Simulation summary

Q: What does r2SCAN+rVV10//rev-vdW-DF2 give for CH2C(C)CH2 adsorbate on Al3Ta(110), Al-terminated (remark: the same calculation in rev-vdW-DF2 missed its lab check)?
A: The formation energy relative to CH4(g) and H2(g) is 5.12 eV.

Q: What does r2SCAN+rVV10//rev-vdW-DF2 give for CH3N(CH)CH on the (111) surface of nickel (remark: the same calculation in rev-vdW-DF2 missed its lab check)?
A: The formation energy relative to CH4(g), NH3(g) and H2(g) is 3.87 eV.